Simulation summary

We ran DFT-r2SCAN on MgLi2SnS4 (I-42m) and found that its electron band mass is 0.37 m_e.
When Cs2AgBiBr6 (cesium silver bismuth bromide) (Fm-3m, No. 225) (+1.2% biaxial strain in the (001) plane) is calculated with DFT (LDA), the electron band mass is 0.27 m_e.
We ran rev-vdW-DF2 on Pb2Sr2NaB3N6 (Fmmm, No. 69) and found that its electron band mass is 0.48 m_e.
We ran DFT (LDA) on AgYSe2 (C2/m, No. 12) and found that its electron band mass is 0.18 m_e.
When Ga2Mg2O5 (P63/mmc, No. 194) is calculated with SCAN, the electron band mass is 0.28 m_e.
We ran DFT-PBEsol on chalcopyrite copper gallium telluride and found that its electron band mass is 0.04 m_e.
When rhodochrosite (manganese carbonate) (R-3c, No. 167) (+2% uniaxial strain along [0001]) is calculated with DFT (LDA) (remark: doubtful), the electron band mass is 1.68 m_e.
We ran BEEF-vdW on Ga4Sb3PS4 (Cm, No. 8) and found that its electron band mass is 0.40 m_e.
When C7H5NO5 (P-1) (-1.5% biaxial strain in the (001) plane) is calculated with r2SCAN+D3(BJ), the electron band mass is 3.43 m_e.
We ran HLE16 on C12H14N4O2 (P21/c, No. 14) (at 3 GPa) and found that its electron band mass is 3.32 m_e.
When SiS2 (I-42d) (at 6 GPa) is calculated with DFT (LDA), the electron band mass is 0.39 m_e.
When ferroelectric orthorhombic hafnium oxide (-2.25% uniaxial strain along [001], other dimensions held) is calculated with mBJ (remark: doubtful), the electron band mass is 2.09 m_e.